An O atom (neighbours Zn at 1.90 Å (which has 5 O), Zn at 1.95 Å (4 O), Ga at 2.03 Å (6 O), In at 2.14 Å (6 O); 2.55 Å from the defect) at interstitial H (charge -1; as H on metal; nearest metals In at 1.8 Å, Zn at 2.0 Å, Zn at 2.5 Å, Ga at 3.2 Å and Zn at 3.2 Å) in amorphous InGaZnO4 cooled from the melt at 270 K/ps was studied in HSE06 ΔSCF on r²SCAN geometries (remark: not checked against measurements; a learned potential made the glass; usually not the lowest form at this charge; includes a lasting rearrangement of the glass; without the cell's charged background, about 0.2 eV higher per unit of positive charge), where its oxygen 1s core-level binding energy minus its mean value in the film without defects equals -0.89 eV.